Computed values

With r2SCAN, we obtain for an O vacancy with added 2 F near the interface of amorphous Al2O3 on amorphous InGaZnO4 (2.0 Å into the amorphous Al2O3 from interface 1) (remark: one site in one model; a lower structure may be missing; not checked against measurements) a binding energy (positive if bound) relative to 2 free F atoms (Fermi level at the VBM of amorphous InGaZnO4) of 6.88 eV, a binding energy (positive if bound) relative to 2 free F atoms (Fermi level at mid-gap of amorphous InGaZnO4) of 8.39 eV and a binding energy (positive if bound) relative to 2 free F atoms (Fermi level at the CBM of amorphous InGaZnO4) of 9.90 eV.

Calculations on an interstitial O2 molecule in amorphous In-Zn oxide (In:Zn = 1:5) (at a site beside a void where it rests at charge 0 as a triplet O2 molecule, with O bonded to Zn at 2.27 Å, and O bonded to Zn at 2.34 Å, Zn at 2.50 Å) with DD-PBE0 (remark: a learned potential made the glass; not checked against measurements, and a related check on crystals missed; one site in one model) yield a transition level below conduction band (0/-2) of 1.08 eV, a transition level below conduction band (0/-1) of 1.60 eV and a transition level below conduction band (-1/-2) of 0.56 eV.

With r2SCAN, we obtain for an O vacancy (charge +1; the missing O was bonded to 4 Zn; nearest metals Zn at 1.8 Å, Zn at 1.9 Å, Zn at 2.0 Å, Zn at 2.3 Å and Ga at 3.5 Å) in non-crystalline In–Ga–Zn oxide with [In]:[Ga]:[Zn] = 1:1:4 (remark: not checked against measurements; a learned potential made the glass; this form is never the stable one in HSE06) a standard deviation of the whole ESR pattern from In, Ga and H hyperfine splittings of 3.4 mT, a standard deviation of the whole ESR pattern from In, Ga and H hyperfine splittings (without the nucleus that adds most) of 1.5 mT and a participation ratio of the spin (as a share of a cell of about 160 atoms) of 0.086.

Calculations on an O atom (of a hydroxyl; neighbours Zn at 1.98 Å (which has 4 O), Zn at 2.04 Å (4 O); H at 0.968 Å; 0.97 Å from the defect) at an O vacancy holding two H (charge +2; as one H on metal and a hydroxyl; the missing O was bonded to 2 Ga and 1 Zn; nearest metals Ga at 1.4 Å, Zn at 1.9 Å, Ga at 2.3 Å, Zn at 3.6 Å and Zn at 3.6 Å) in amorphous Ga-Zn oxide (Ga:Zn = 1:5) with HSE06 ΔSCF on r2SCAN geometries (remark: a learned potential made the glass; includes a lasting rearrangement of the glass; without the cell's charged background, about 0.2 eV higher per unit of positive charge) yield a core-level O 1s binding-energy shift (relative to its element's mean in the defect-free film) of 1.12 eV.